Simulation summary

formula & symmetry & method & result \\
\hline
Mn & P4132 & DFT (r2SCAN) & states at the Fermi level per eV per atom of its element (Mn 3d) 0.26 \\
Gd$_2$Co$_2$Hg & Cmmm, #65 & DFT (r2SCAN) & unscreened plasma energy of free electrons 4.08 eV; least unscreened plasma energy over polarisations 3.59 eV; lowest plasmon 12.92 eV; sunlight absorbed by an opaque piece 43 %; daylight through a 10 nm film 27 %; width of hyperbolic range 0.00 eV \\
Ba$_5$V$_2$O$_4$S$_8$ & Cmce, #64 & DFT (r2SCAN) & mean Bader basin volume (Ba) 26.3 Å³; mean Bader basin volume (V) 8.4 Å³; mean Bader basin volume (O) 15.0 Å³; mean Bader basin volume (S) 31.4 Å³ \\
TaNi$_4$Pt & F$\bar{4}$3m, #216 & DFT (r2SCAN) & mean spins with what they induce (Ni) 0.21 μB \\
Sr$_2$Bi & I4/mmm, #139 & r2SCAN+rVV10 & states at the Fermi level 0.29 per eV per atom \\
UCs2Cl2F4 & C2/m, #12 & r2SCAN+U & quadrupole coupling size (Cl) 7.78 MHz; highest NQR line (Cl) 3.93 MHz; field gradient Vzz (F) 2.26 ×10²¹ V/m²; field gradient's asymmetry (F) 0.70 \\
Ti$_6$RhPt$_5$ & C2/m, #12 & DFT (r2SCAN) & nearest neighbours (Ti–Rh) 2.74 Å; nearest neighbours (Ti–Pt) 2.75 Å \\
NiVSbO6 & P-31c & hybrid DFT (HSE06) & sizes of the largest moments within atomic spheres (Ni) 1.75 μB \\
KGe & I4$_1$/acd, #142 & r2SCAN shifted to the HSE06 gap & refractive index at long wavelengths 2.90; electronic permittivity 8.41; refractive index at 589 nm 4.06; birefringence at long wavelengths 0.001; birefringence at 589 nm 0.158; onset of direct absorption at 1 per μm 1.77 eV \\
NaBaPdF6 & C2 & DFT (r2SCAN) & electrons per atom (filled shells, Ba 5p) 5.9; band centre from the valence band top (filled shells, Ba 5p) -10.78 eV; electrons per atom (filled shells, Pd 4d) 7.9; band centre from the valence band top (filled shells, Pd 4d) -3.08 eV; electrons per atom (filled shells, F 2p) 5.7; band centre from the valence band top (filled shells, F 2p) -3.66 eV \\
Sc$_3$Ru$_3$Ge$_2$Si & P$\bar{6}$2m, #189 & DFT (r2SCAN) & electrons per atom (filled shells, Sc 3d) 1.9; band centre from the Fermi level (filled shells, Sc 3d) -2.43 eV; electrons per atom (filled shells, Ru 4d) 7.4; band centre from the Fermi level (filled shells, Ru 4d) -2.65 eV; electrons per atom (filled shells, Ge 4s) 1.4; band centre from the Fermi level (filled shells, Ge 4s) -9.25 eV \\
Ca$_4$N$_2$Te & Cmcm, #63 & DFT (r2SCAN) & distance to the next valence band 0.00 eV \\